crystal	space group	case	measured	method	calculated band gap [eV]
Co2Ga2Ge	P-3m1	-	-	SCAN	0.0
BAl4AsSb4	Imm2, orthorhombic	-	-	DFT-HSE06	0.5
VAu	R-3m, rhombohedral	-	-	PBEsol+DMFT	0.0
FeCo3Ag	Cmcm, orthorhombic	-	-	DFT-HSE06	0.0
Mn4ZnGaN2	P-6m2	-	-	DFT-HSE06	0.0
Sn2Ge13Si	P3m1, trigonal	+5.4% shear strain between [0001] and [11-20]	-	DFT (LDA)	0.0
Ru3Mo3Ni2	P4mm, tetragonal	-	-	DFT-HSE06	0.0
MoRu	Pm-3m, cubic	-	Mo0.5Ru0.5 (alloy): band gap 0 eV (a metal, no gap)	PBEsol+DMFT	0.0
La2O3 (lanthanum oxide)	Pnma, orthorhombic	+0.5% biaxial strain in the (100) plane	unstrained La2O3 (P-3m1): band gap 5.7 eV	PBE0	4.6
VPt3	P6_3/mmc, hexagonal	-	-	DFT-r2SCAN	0.0
SnMoS2Se2	Pm, monoclinic	at 4 GPa	-	r2SCAN+SOC	0.0
Zr2PtIr3Si4	P-4m2, tetragonal	on the lattice of Zr2PtNi3Si4	-	HISS+SOC	0.0
GaBiSe2Te	P3m1	+1.6% biaxial strain in the (0001) plane	-	LDA (VWN)	0.0
Li3Y3Pd2PtSi3	Cm, monoclinic	Imm2 order	-	DFT-HSE06	1.0
C6H4F4Br2N2	P-1, triclinic	-	-	RS-DDH	6.8
TlInO2	Ima2, orthorhombic	-	-	r2SCANh	2.7
PbSiOSe2	P2_12_12_1, orthorhombic	-	-	BLYP	1.7
NbMo2PtSe8	P2/m, monoclinic	-	-	SOGGA	0.0
Ti7Ni6	R-3m	-	-	optPBE-vdW	0.0
C10H14O4Pt	P-1, triclinic	at 6 GPa	-	DFT-HSE06	3.1
ScSb3Se4Te2	Cm, monoclinic	-3% uniaxial strain along [010]	-	mTASK	1.1
CdCu3S3Se	Pmm2	-	-	DFT-r2SCAN	0.0
MoWCoNi2Si4	C2, monoclinic	at 16 GPa	-	DFT-HSE06	0.0
diyttrium carbide electride	-	-0.75% biaxial strain in the (10-10) plane	unstrained Y2C (R-3m): band gap 0 eV (metallic, no gap)	DFT-PBEsol	0.0